(101) B1 Co2 surface (space group I4/mcm, #140), terminated by Co over B by r²SCAN -> E_surf 2.79 J/m²